With r²SCAN, we obtain for a nanosheet of Hf2Te2P a density of states within about 0.2 eV of the Fermi energy of 0.295 states/eV per atom.